{"formula": "ordered AgIn0.5Ga0.5", "sg": "P4/mmm", "xc": "HSE06", "ΔHf [eV atom⁻¹]": 0.02}
{"formula": "La2PdCu", "sg": "Amm2", "xc": "PBEsol", "density of states within about 0.2 eV of the Fermi energy [states/eV per atom]": 1.027, "mean magnitude of the group velocity on the Fermi surface [10⁵ m/s]": 3.065, "G_VRH [GPa]": 13.78, "modulus of elasticity (Hill average) [GPa]": 38.42, "Poisson's ratio (Voigt–Reuss–Hill average)": 0.394, "longitudinal wave speed cL in a polycrystal [km s⁻¹]": 3.214}
{"formula": "Pt2Mo-type MoNi2", "sg": "Immm", "case": "-4.5% biaxial strain in the (001) plane, other dimensions held", "xc": "r2SCAN+rVV10", "density of states within about 0.2 eV of the Fermi energy [states/eV per atom]": 0.580, "mean magnitude of the group velocity on the Fermi surface [10⁵ m/s]": 4.321, "E_strained − E_unstrained [meV atom⁻¹]": 103.0, "average of the two in-plane principal stresses (tension taken as positive) [GPa]": -34.37}
{"formula": "Y4GaN5", "sg": "Immm", "xc": "HSE06", "density [g/cm³]": 6.044, "mean nearest-neighbor separation [Å]": 2.334, "lattice parameter a [Å]": 3.365, "b-axis length [Å]": 4.841, "c [Å]": 16.71, "average distance from the Y site to its 6 nearest neighbors [Å]": 2.406}